DFT results

| Compound | Space group | System | Functional | Remark | Result |
|---|---|---|---|---|---|
| AlN | - | complex formed by a missing Al atom and a Ca-on-Al substitution (V_{Al}–Ca_{Al}), overall spin moment 1 μB when the defect charge is -1, 2 μB when it is -2, metastable arrangement when it is -1 | HISS | may be a broken-symmetry spin state; the pair isn't bound at some charges | mass-weighted lattice relaxation ΔQ between the -1 and -2 charge states 1.37 amu^½ Å; peak atomic displacement for the -1/-2 charge-state pair 0.13 angstrom |
| GaN | - | complex formed by a Li-on-Ga substitution and a Ge-on-Ga substitution (Li_{Ga}–Ge_{Ga}), overall spin moment 1 μB when the defect charge is 0, 0 μB when it is -1 | r2SCAN | - | mass-weighted lattice relaxation ΔQ between the 0 and -1 charge states 1.47 amu^½ Å; peak atomic displacement for the 0/-1 charge-state pair 0.17 angstrom |
| rutile SnO2 | - | Pd-on-Sn substitution (Pd_{Sn}), overall spin moment 0 μB when the defect charge is 0, 1 μB when it is -1 | HSE06 | - | mass-weighted lattice relaxation ΔQ between the 0 and -1 charge states 1.64 amu^½ Å; peak atomic displacement for the 0/-1 charge-state pair 0.19 angstrom |
| m-ZrO2 | - | Ba-on-Zr substitution (Ba_{Zr}), overall spin moment 1 μB when the defect charge is -1, 0 μB when it is -2 | HISS | one charge is never the lowest (negative U) | mass-weighted lattice relaxation ΔQ between the -1 and -2 charge states 4.04 amu^½ Å; peak atomic displacement for the -1/-2 charge-state pair 0.39 angstrom |
| corundum (Al2O3) | - | As-on-Al substitution (As_{Al}), overall spin moment 0 μB when the defect charge is -2, 1 μB when it is -3 | r2SCAN | one charge is never the lowest (negative U) | mass-weighted lattice relaxation ΔQ between the -2 and -3 charge states 3.11 amu^½ Å; peak atomic displacement for the -2/-3 charge-state pair 0.27 angstrom |
| zinc-blende CdTe | F-43m | Ni on Cd's site, net spin 2 μB at charge 0 and 1 μB at charge -1 | r2SCAN | - | mass-weighted lattice relaxation ΔQ between the 0 and -1 charge states 3.72 amu^½ Å; peak atomic displacement for the 0/-1 charge-state pair 0.12 angstrom |
| β-Si3N4 | - | complex formed by an O-on-N substitution and an Al-on-Si substitution (O_{N}–Al_{Si}), 3-fold Si-coordinated N site, mean distance 1.73 Å, total magnetic moment 1 μB for q = -1 and 0 μB for q = -2 | DD-r2SCAN | one charge is never the lowest (negative U); the pair isn't bound at some charges | mass-weighted lattice relaxation ΔQ between the -1 and -2 charge states 2.09 amu^½ Å; peak atomic displacement for the -1/-2 charge-state pair 0.36 angstrom |
| InP | - | P on the In site (P_{In}), overall spin moment 0 μB when the defect charge is +2, 1 μB when it is +1 | HISS | - | mass-weighted lattice relaxation ΔQ between the +2 and +1 charge states 4.26 amu^½ Å; peak atomic displacement for the +2/+1 charge-state pair 0.37 angstrom |
| 4H-SiC | - | complex formed by an interstitial F atom and a Mg-on-Si substitution (F_{i}–Mg_{Si}), at the k site of Si, total magnetic moment 2 μ_B for q = +1 and 1 μ_B for q = 0 | HISS | the spin is unsure | mass-weighted lattice relaxation ΔQ between the +1 and 0 charge states 2.17 amu^½ Å; peak atomic displacement for the +1/0 charge-state pair 0.43 angstrom |
| monoclinic HfO2 | P21/c | F on O's site next to In on Hf's site, on the O site with 3 Hf neighbours at a mean 2.08 Å, net spin 1 μB at charge +1 and 0 μB at charge 0 | HSE06 | - | mass-weighted lattice relaxation ΔQ between the +1 and 0 charge states 3.16 amu^½ Å; peak atomic displacement for the +1/0 charge-state pair 0.16 angstrom |
| 2H-WSe2 | - | Cl-on-Se substitution (Cl_{Se}), overall spin moment 0 μB when the defect charge is +1, 1 μB when it is 0 | DD-r2SCAN | - | mass-weighted lattice relaxation ΔQ between the +1 and 0 charge states 2.57 amu^½ Å; peak atomic displacement for the +1/0 charge-state pair 0.24 angstrom |
| alpha-CaF2 | - | missing Ca atom (V_{Ca}), overall spin moment 0 μB when the defect charge is 0, 1 μB when it is -1 | r2SCAN | - | mass-weighted lattice relaxation ΔQ between the 0 and -1 charge states 6.93 amu^½ Å; peak atomic displacement for the 0/-1 charge-state pair 1.17 angstrom |
| zinc-blende ZnS | - | N-on-S substitution (N_{S}), overall spin moment 0 μB when the defect charge is +1, 1 μB when it is 0 | HISS | it has rearranged away from the named sites | mass-weighted lattice relaxation ΔQ between the +1 and 0 charge states 10.28 amu^½ Å; peak atomic displacement for the +1/0 charge-state pair 1.03 angstrom |
| regular Ge-Ge bond near the nitrided GeO2/Ge(001) interface | - | 1.1 Å into the Ge from interface 2, at a site bonded to 3 Ge + 1 N | HSE06 | one site in one model; a metastable level; its rebonding leaves an atom further out short of a bond; this method missed its lab check; includes rebonding | 1D configuration coordinate offset ΔQ, charge states +2/+1 8.0 amu^½ Å |
| near-interfacial O_i defect in an a-HfO2/a-InGaZn4O7 stack | - | layer: amorphous HfO2, distance from interface 1: 2.4 Å, bonded atoms: 3 Hf + 1 O (charge +2), 4 Hf (charge -2) | HSE06 | one site in one model; the defect moves or rebonds away from this site; this method missed its lab check; includes rebonding | 1D configuration coordinate offset ΔQ, charge states +2/0 19.4 amu^½ Å |
| C vacancy near the 4H-SiC/nitrided SiO2 interface, polar faces | - | 0.8 Å into the 4H-SiC from interface 2, the C face, (000-1), of 4H-SiC against nitrided SiO2, at a site bonded to 1 O + 3 Si | HSE06 | one site in one model; the defect moves or rebonds away from this site; this method missed its lab check; includes rebonding | 1D configuration coordinate offset ΔQ, charge states +2/0 8.8 amu^½ Å |
| beta-Ga2O3 | C2/m | As on Ga's site, on the Ga site with 4 O neighbours at a mean 1.84 Å, net spin 0 μB at charge +2 and 1 μB at charge +1 | HSE06 | one charge is never the lowest (negative U) | mass-weighted lattice relaxation ΔQ between the +2 and +1 charge states 3.02 amu^½ Å; peak atomic displacement for the +2/+1 charge-state pair 0.33 angstrom |
| Si2N2O | Cmc2_1, #36 | Cu-on-Si substitution (Cu_{Si}), overall spin moment 2 μB when the defect charge is -1, 1 μB when it is -2 | HSE06 | - | mass-weighted lattice relaxation ΔQ between the -1 and -2 charge states 1.19 amu^½ Å; peak atomic displacement for the -1/-2 charge-state pair 0.10 angstrom |
| N replacing O near the interface of an amorphous Al2O3 layer on amorphous InGa3Zn2O8 | - | at a depth of 1.1 Å in amorphous InGa3Zn2O8 from interface 1, with 2 Ga and 1 In nearest neighbors | HSE06 | one site in one model; includes a wider rearrangement of the stack; not converged with the cell's size; an unsure charge correction; its depth differs with its charge; this method missed its lab check; includes rebonding | 1D configuration coordinate offset ΔQ, charge states +4/+3 19.9 amu^½ Å |
| C-type Y2O3 | - | Zn-on-Y substitution (Zn_{Y}), 6-fold O-coordinated Y site, mean distance 2.28 Å, total magnetic moment 2 μB for q = +1 and 1 μB for q = 0 | HISS | the same atoms are lower as another defect | mass-weighted lattice relaxation ΔQ between the +1 and 0 charge states 2.89 amu^½ Å; peak atomic displacement for the +1/0 charge-state pair 0.18 angstrom |
| C | Fd-3m, #227 | substitutional Pd dopant (Pd_{C}), overall spin moment 3 μB when the defect charge is -1, 2 μB when it is -2 | DD-r2SCAN | - | mass-weighted lattice relaxation ΔQ between the -1 and -2 charge states 1.05 amu^½ Å; peak atomic displacement for the -1/-2 charge-state pair 0.10 angstrom |
| near-interfacial arsenic vacancy in the HfO2/GaAs(110) system | - | site 5.0 Å inside GaAs from interface 1, where the upper (110) face of GaAs meets HfO2, with 4 Ga nearest neighbours | HSE06 | one site in one model; one charge is only metastable; this method missed its lab check | 1D configuration coordinate offset ΔQ, charge states +3/+1 14.3 amu^½ Å |
| bixbyite In2O3 | Ia-3 | Ru on In's site, on the In site with 6 O neighbours at a mean 2.18 Å, net spin 3 μB at charge +2 and 2 μB at charge +1 | HSE06 | - | mass-weighted lattice relaxation ΔQ between the +2 and +1 charge states 1.49 amu^½ Å; peak atomic displacement for the +2/+1 charge-state pair 0.10 angstrom |